First-principles data

When Br_i in zirconium nitride bromide (R-3m) is calculated with r2SCAN+rVV10 with HSE06 band edges, the emission width at 300 K (hole capture at charge -1) is 0.34 eV.

When F_i in Ba3HfF10 (Cmcm) is calculated with r2SCAN with HSE06 band edges, the emission width at 300 K (electron capture at charge 0) is 0.67 eV.

When Cr on W's site in WMoSe2S2 (P-6m2) is calculated with r2SCAN+rVV10 with HSE06 band edges, the emission width at 300 K (hole capture at charge -1) is 0.22 eV.

When W_Mg in Mg3WN4 (Pmn21) (4b site (0.25, 0.33, 0.5)) is calculated with r2SCAN with HSE06 band edges, the emission width at 300 K (electron capture at charge +2) is 0.53 eV.

When Ti_Nb in Nb2O2(SO4)3 (Pna21) (4a site at (0.12, 0.62, 0.05)) is calculated with r2SCAN with HSE06 band edges, the emission width at 300 K (electron capture at charge 0) is 0.96 eV.

We ran r2SCAN with HSE06 band edges on Sn_Bi in Bi2S6O21 (P-1) (Wyckoff 2i, at 0.33 0.41 0.72 in direct coordinates) and found that its emission width at 300 K (electron capture at charge 0) is 0.82 eV.

We ran r2SCAN with HSE06 band edges on Si_Sb in monoclinic Sr2ScSbO6 (remark: further charges may be stable) and found that its emission width at 300 K (electron capture at charge 0) is 0.74 eV.

We ran r2SCAN with HSE06 band edges on F_O in Lu2ZrO5 (Cmcm) (frac. coords [0, 0.05, 0.62], Wyckoff symbol 8f) and found that its emission width at 300 K (hole capture at charge 0) is 0.69 eV.

When Bi_Ga in monoclinic gallium(III) oxide (Wyckoff 4i, at 0.34 0 0.19 in direct coordinates) is calculated with hybrid DFT (HSE06) (remark: further charges may be stable), the emission width at 300 K (electron capture at charge +1) is 0.67 eV.

When Mg_Sc in ScPSe3S (P-1) is calculated with r2SCAN+rVV10 with HSE06 band edges (remark: further charges may be stable), the emission width at 300 K (electron capture at charge 0) is 0.41 eV.

When N_O in ordered Cd0.5Zn0.5O (Pna21) (4a site at (0.1, 0.14, 0.41)) is calculated with r2SCAN with HSE06 band edges, the emission width at 300 K (hole capture at charge -1) is 0.34 eV.

We ran r2SCAN with HSE06 band edges on Mg_Al in YAG (YAG) (Ia-3d) (16a site at (0, 0, 0)) and found that its emission width at 300 K (electron capture at charge 0) is 0.69 eV.

We ran r2SCAN with HSE06 band edges on Vac_O in double perovskite strontium zinc tungstate (P21/c) (4e Wyckoff site, (x, y, z) = (0.31, 0.24, 0.03)) (remark: further charges may be stable; The perfect crystal gains by a distortion that a defect or a carrier set off in another calculation, so it is probably unstable at 0 K, and these numbers are for the undistorted form) and found that its emission width at 300 K (hole capture at charge 0) is 0.72 eV.

We ran r2SCAN with HSE06 band edges on Nb_In in indium niobate (C2/m) and found that its emission width at 300 K (hole capture at charge +1) is 0.55 eV.

When Al_Si in Na5Pr4Si4O16F (I-4) is calculated with r2SCAN with HSE06 band edges, the emission width at 300 K (electron capture at charge 0) is 0.67 eV.

We ran r2SCAN with HSE06 band edges on Vac_Mg in magnesium orthosilicate (P-3m1) (Wyckoff position 3f (0.5, 0, 0.5)) and found that its emission width at 300 K (electron capture at charge -1) is 0.81 eV.

We ran r2SCAN with HSE06 band edges on Al_Si in K2NiF4-type dicalcium silicate (remark: further charges may be stable) and found that its emission width at 300 K (electron capture at charge 0) is 0.67 eV.

We ran r2SCAN with HSE06 band edges on Vac_N in ZnGaON (Pca21) (remark: further charges may be stable) and found that its emission width at 300 K (electron capture at charge +3) is 0.55 eV.

When Vac_As in MgAs2 (I4122) is calculated with r2SCAN with HSE06 band edges, the emission width at 300 K (hole capture at charge -1) is 0.32 eV.

We ran r2SCAN with HSE06 band edges on Co_Sc in scandium(III) selenide (Fddd) (Wyckoff position 16g (0.12, 0.12, 0.04)) and found that its emission width at 300 K (hole capture at charge -2) is 0.35 eV.

We ran r2SCAN with HSE06 band edges on O_i in normal spinel magnesium orthotitanate (Fd-3m) and found that its emission width at 300 K (electron capture at charge -1) is 0.75 eV.

When Vac_Y in yttrium scandate (Ibca) (Wyckoff 8d, x = 0.25, y = 0.03, z = 0) is calculated with r2SCAN with HSE06 band edges (remark: further charges may be stable), the emission width at 300 K (electron capture at charge -2) is 0.68 eV.

When Sn on Bi's site in bismuthinite (Bi2S3) (Pnma) (site 4c at 0.01 0.25 0.17) is calculated with r2SCAN+rVV10 with HSE06 band edges (remark: further charges may be stable), the emission width at 300 K (electron capture at charge 0) is 0.33 eV.

We ran r2SCAN with HSE06 band edges on Br on S's site in RuSbS (P21/c) and found that its emission width at 300 K (hole capture at charge 0) is 0.24 eV.